Calculations on Ta substituting for In in InGaAsP (No. 160) with the study of a defect in HSE06 (with r²SCAN+rVV10's lattice and size correction) yield a donor level below the CBM (HSE06) of 0.06 eV and a HSE06 ionization energy of the deepest defect level, measured from the nearer band edge of 0.29 eV.
With the study of a defect in HSE06 (with r²SCAN+rVV10's lattice and size correction), we obtain for Cl substituting for S in BiSbS3 (No. 62) a donor level below the CBM (HSE06) of 0.24 eV, a defect acceptor ionization energy E_A − E_V calculated with HSE06 of 1.53 eV and a HSE06 ionization energy of the deepest defect level, measured from the nearer band edge of 0.24 eV.
Calculations on the Cu interstitial in ZrTi2O6 (No. 1) with the study of a defect in HSE06 (with r²SCAN's lattice and size correction) yield a donor level below the CBM (HSE06) of 0.75 eV and a HSE06 ionization energy of the deepest defect level, measured from the nearer band edge of 1.44 eV.
Calculations on W substituting for Ba in brownmillerite barium indate with a hydrogen-like model (on r²SCAN's band mass) (remark: a hydrogen-like estimate) yield a donor level below the CBM (HSE06) of 0.02 eV.
With the study of a defect in HSE06 (with r²SCAN's lattice and size correction), we obtain for the Co interstitial in γ-yttrium disilicate (No. 14) a donor level below the CBM (HSE06) of 1.36 eV, a defect acceptor ionization energy E_A − E_V calculated with HSE06 of 5.56 eV and a HSE06 ionization energy of the deepest defect level, measured from the nearer band edge of 3.13 eV.
With the study of a defect in HSE06 (with r²SCAN+rVV10's lattice and size correction), we obtain for N substituting for Se in Mg4Se3S (No. 160) a donor level below the CBM (HSE06) of 3.33 eV, a defect acceptor ionization energy E_A − E_V calculated with HSE06 of 0.70 eV and a HSE06 ionization energy of the deepest defect level, measured from the nearer band edge of 0.70 eV.
With the study of a defect in HSE06 (with r²SCAN+rVV10's lattice and size correction), we obtain for Zn substituting for Au in gold(II) sulfate (AuSO4) (No. 61) a donor level below the CBM (HSE06) of 1.30 eV, a defect acceptor ionization energy E_A − E_V calculated with HSE06 of 2.47 eV and a HSE06 ionization energy of the deepest defect level, measured from the nearer band edge of 1.30 eV.
Calculations on the Co interstitial in palladium selenite (PdSeO3) (No. 12) with the study of a defect in HSE06 (with r²SCAN+rVV10's lattice and size correction) yield a donor level below the CBM (HSE06) of 0.70 eV and a HSE06 ionization energy of the deepest defect level, measured from the nearer band edge of 0.92 eV.
Calculations on Os substituting for Mo in molybdenum disulfide (MoS2) (No. 194) with the study of a defect in HSE06 (with r²SCAN+rVV10's lattice and size correction) yield a donor level below the CBM (HSE06) of 0.97 eV, a defect acceptor ionization energy E_A − E_V calculated with HSE06 of 1.41 eV and a HSE06 ionization energy of the deepest defect level, measured from the nearer band edge of 0.48 eV.
Calculations on Ti substituting for Zr in HZO (HfZrO4) (No. 2) with the study of a defect in HSE06 (with r²SCAN's lattice and size correction) yield a donor level below the CBM (HSE06) of 4.67 eV, a defect acceptor ionization energy E_A − E_V calculated with HSE06 of 3.62 eV and a HSE06 ionization energy of the deepest defect level, measured from the nearer band edge of 1.81 eV.
Calculations on Sn on Mg's site in Mg2GeO4 (Pnma) with the study of a defect in HSE06 (with r²SCAN's lattice and size correction) yield a donor level below the CBM (HSE06) of 1.57 eV and a HSE06 ionization energy of the deepest defect level, measured from the nearer band edge of 1.57 eV.
With the study of a defect in HSE06 (with r²SCAN's lattice and size correction), we obtain for Sb substituting for In in InAl2N3 (No. 36) a donor level below the CBM (HSE06) of 0.69 eV and a HSE06 ionization energy of the deepest defect level, measured from the nearer band edge of 0.86 eV.
Calculations on W substituting for Zr in Ba4ZrO6 (No. 167) with the study of a defect in HSE06 (with r²SCAN's lattice and size correction) yield a donor level below the CBM (HSE06) of 0.92 eV, a defect acceptor ionization energy E_A − E_V calculated with HSE06 of 3.88 eV and a HSE06 ionization energy of the deepest defect level, measured from the nearer band edge of 1.49 eV.
With the study of a defect in HSE06 (with r²SCAN's lattice and size correction), we obtain for the Li interstitial in tetragonal dysprosium niobate (remark: 4f levels left out) a donor level below the CBM (HSE06) of 1.09 eV and a HSE06 ionization energy of the deepest defect level, measured from the nearer band edge of 1.09 eV.
Calculations on the Fe interstitial in lithium niobite (LiNbO2) (No. 194) with the study of a defect in HSE06 (with r²SCAN's lattice and size correction) yield a donor level below the CBM (HSE06) of 0.49 eV, a defect acceptor ionization energy E_A − E_V calculated with HSE06 of 2.24 eV and a HSE06 ionization energy of the deepest defect level, measured from the nearer band edge of 1.08 eV.
With the study of a defect in HSE06 (with r²SCAN's lattice and size correction), we obtain for La substituting for Sr in scheelite strontium tungstate a donor level below the CBM (HSE06) of 0.96 eV and a HSE06 ionization energy of the deepest defect level, measured from the nearer band edge of 0.96 eV.
Calculations on interstitial H in PdSe2 (C2/c) with a hydrogen-like model (on r²SCAN's band mass) (remark: a hydrogen-like estimate) yield a donor level below the CBM (HSE06) of 0.01 eV and a HSE06 ionization energy of the deepest defect level, measured from the nearer band edge of 0.01 eV.
Calculations on Sb substituting for Cd in Cd3Te2Se (No. 9) with the study of a defect in HSE06 (with r²SCAN+rVV10's lattice and size correction) yield a donor level below the CBM (HSE06) of 0.06 eV and a HSE06 ionization energy of the deepest defect level, measured from the nearer band edge of 0.06 eV.
With a hydrogen-like model (on r²SCAN's band mass), we obtain for Ge substituting for Ga in luzonite Ga3AlAs4 (remark: a hydrogen-like estimate) a donor level below the CBM (HSE06) of 0.01 eV and a HSE06 ionization energy of the deepest defect level, measured from the nearer band edge of 0.01 eV.
Calculations on the Li interstitial in Bi3VO7 (No. 2) with the study of a defect in HSE06 (with r²SCAN's lattice and size correction) yield a donor level below the CBM (HSE06) of 1.28 eV, a defect acceptor ionization energy E_A − E_V calculated with HSE06 of 3.19 eV and a HSE06 ionization energy of the deepest defect level, measured from the nearer band edge of 1.28 eV.
With the study of a defect in HSE06 (with r²SCAN's lattice and size correction), we obtain for Sb substituting for Ti in Ba2Ti3O8 (No. 12) a donor level below the CBM (HSE06) of 1.20 eV, a defect acceptor ionization energy E_A − E_V calculated with HSE06 of 3.14 eV and a HSE06 ionization energy of the deepest defect level, measured from the nearer band edge of 1.20 eV.
With the study of a defect in HSE06 (with r²SCAN's lattice and size correction), we obtain for Sn on Bi's site in Bi2MoO6 (Aea2) a donor level below the CBM (HSE06) of 1.04 eV, a defect acceptor ionization energy E_A − E_V calculated with HSE06 of 2.36 eV and a HSE06 ionization energy of the deepest defect level, measured from the nearer band edge of 1.04 eV.
With the study of a defect in HSE06 (with r²SCAN's lattice and size correction), we obtain for Mo substituting for Nb in fergusonite yttrium niobate (No. 15) a donor level below the CBM (HSE06) of 2.05 eV, a defect acceptor ionization energy E_A − E_V calculated with HSE06 of 4.03 eV and a HSE06 ionization energy of the deepest defect level, measured from the nearer band edge of 2.05 eV.
With the study of a defect in HSE06 (with r²SCAN's lattice and size correction), we obtain for Mn substituting for Zn in Ag2Zn3F8 (No. 12) a donor level below the CBM (HSE06) of 2.24 eV and a HSE06 ionization energy of the deepest defect level, measured from the nearer band edge of 1.36 eV.